Simulation summary

DFT (PBE) run on HInO2(100) in Pmn21, d_slab = 11.7 Å finished: surface formation energy = 1.11 J/m2
DFT (PBE) run on MnMgGe(001) in P4/nmm, d_slab = 12.9 Å (remark: doubtful: it includes the strain energy of another functional's geometry) finished: surface formation energy = 0.94 J/m2
r2SCAN meta-GGA run on MoTiSi4(110) in F222, d_slab = 6.1 Å (remark: doubtful: it includes the strain energy of another functional's geometry) finished: surface formation energy = 2.43 J/m2
DFT-LDA run on Cd2HgS2Te in P3m1, (11-20) surface, 8.6 Å film (remark: doubtful: it includes the strain energy of another functional's geometry) finished: surface formation energy = 0.33 J/m2
DFT (PBEsol) run on Ca2SbCl(11-20) in P3m1, d_slab = 4.6 Å finished: surface formation energy = 0.45 J/m2
DFT (PBE) run on chalcopyrite GaCuSe2(110), d_slab = 3.9 Å (remark: doubtful: it includes the strain energy of another functional's geometry) finished: surface formation energy = 0.23 J/m2
DFT (PBE) run on WPdSi in Pnma, (001) surface, 7.5 Å film finished: surface formation energy = 1.72 J/m2
r²SCAN+D3(BJ) run on GeSe2(110) in I-42d, d_slab = 12.9 Å (remark: doubtful: it includes the strain energy of another functional's geometry) finished: surface formation energy = 0.58 J/m2
DFT-LDA run on Sn2Mg2As3(11-20) in R3m, d_slab = 6.1 Å (remark: doubtful: it includes the strain energy of another functional's geometry) finished: surface formation energy = 0.62 J/m2
r2SCAN meta-GGA run on AlScN2(110) in P4/mmm, d_slab = 6.4 Å finished: surface formation energy = 1.16 J/m2
EAM (force field) run on CuAl2-type NiTa2(101) in I4/mcm, d_slab = 3.8 Å finished: surface formation energy = 2.30 J/m2
r2SCAN meta-GGA run on Cr in Im-3m, (111) surface, 4.9 Å film finished: surface formation energy = 3.81 J/m2 [experimental value: Cr (bcc, Im-3m): mean surface energy 2.2 J/m²]